Calculated properties

Calculations on the reaction O-Ni(acac)* + HCOOH → O-Ni(O2CH)* + Hacac (co-reactant's ligand exchange; following O-H* + Ni(acac)2 → O-Ni(acac)* + Hacac; the grafted Ni is bonded to one O and one OH of the surface) on α-cristobalite SiO<sub>2</sub>(101) with 4.9 single Si-OH groups per nm² (periodic surface cell, 1.63 nm²) with RPBE//r²SCAN+rVV10 (remark: not checked against measurements) yield an adsorption energy of the reactant before it reacts (negative values mean binding) of -0.47 eV, a reaction energy ΔE, separated reactants → separated products of 0.42 eV, an energy of the separated products relative to the separated reactants, at the best site found of 0.18 eV, an E(adsorbed products) − E(separated reactants), before desorption of 0.62 eV and a desorption energy of the gaseous product of -0.20 eV.
Calculations on the etch step (*Ge)2GeI2 + I(g) → (*Ge)GeI3 + *Ge• (I• breaking the Ge-Ge back bond; once the site has reacted with 1 HI) on Ge(111) with one H bonded to every outermost Ge atom (1.25 nm^2 surface supercell) with rev-vdW-DF2//r²SCAN+rVV10 (remark: not checked against measurements; without the halogen atom's spin-orbit coupling) yield a ΔE<sub>ads</sub> before reaction (negative if bound) of -0.74 eV and a reaction energy relative to the separated reactants, at the most favorable site found of -0.94 eV.
Calculations on the etch step (*Si)3Si• + IF5(g) → (*Si)3SiF + IF4(g) (the dangling bond taking F from IF5) on Si(111), with one H on each top Si atom (1.15 nm² cell) with HSE06-D3(BJ)//r²SCAN+rVV10 (remark: not checked against measurements) yield a ΔE<sub>ads</sub> prior to reaction (< 0 when bound) of -0.42 eV and an overall reaction energy (isolated reactants to isolated products) of -1.73 eV.
With ωB97M-V//r²SCAN+rVV10 with a CCSD(T) cluster correction, we obtain for the reaction N-Si(SiCl3)Cl2* + N2H4 → N-Si(SiCl3)Cl(NHNH2)* + HCl (co-reactant's ligand exchange; following N-H* + Si2Cl6 → N-Si(SiCl3)Cl2* + HCl; the grafted Si is bonded to one NH of the surface; SiCl3 = trichlorosilyl) on β-Si<sub>3</sub>N<sub>4</sub> (0001) surface with NH<sub>2</sub> and NH densities of 6.0 and 6.0 nm⁻², respectively (periodic surface cell, 1.50 nm²) (remark: not checked against measurements) an adsorption energy of the reactant before it reacts (negative values mean binding) of -0.73 eV, a reaction energy ΔE, separated reactants → separated products of 0.30 eV, an E(adsorbed products) − E(separated reactants), before desorption of -0.57 eV and a desorption energy of the gaseous product of 0.87 eV.
Calculations on the reaction In(CH3)3(g) → In(CH3)2* + CH3* (dissociative adsorption) at two atoms of one trimer (bare As and bare As) on clean InAs(111)B-(2×2) surface (periodic surface cell, 1.92 nm²) with HSE06-D3(BJ)//r²SCAN+rVV10 (remark: not checked against measurements) yield an adsorption energy of the reactant before it reacts (negative values mean binding) of -0.87 eV and a reaction energy relative to the separated reactants, product at the best site found of -1.56 eV.
With r²SCAN+rVV10, we obtain for the ligand transfer F* + SiHCl(CH3)2 → H* + SiFCl(CH3)2, which hands H to a top Al atom (originally bonded to 6 F) on 6-coordinate surface site on α-AlF<sub>3</sub>(01-12) (1.92 nm^2 surface supercell) (remark: not checked against measurements) a ΔE<sub>ads</sub> before reaction (negative if bound) of -1.11 eV, an overall reaction energy, separated reactants to separated products of 0.50 eV, an energy of the adsorbed products relative to the separated reactants, before desorption of -0.96 eV and a product desorption energy of 1.46 eV.
With HSE06-D3(BJ)//r²SCAN+rVV10 with a ωB97M-V cluster correction, we obtain for the etch step (*Ge)(*Si)GeCl2 + HCl(g) → (*Ge)GeCl3 + *SiH (HCl breaking the Ge-Si back bond; once the site has reacted with 1 HCl) on Si0.5Ge0.5(100)-(2×1), with one Cl on each dimer atom (at the Ge that starts bonded to Cl at 2.17, Cl at 2.18, Si at 2.41 and Ge at 2.45 Å, whose 2.41 Å bond breaks, 1.22 nm² cell) (remark: not checked against measurements; includes the strain of a crowded layer; one random arrangement of the alloy) a ΔE<sub>ads</sub> prior to reaction (< 0 when bound) of -0.18 eV and a reaction energy from separated reactants to product of -0.35 eV.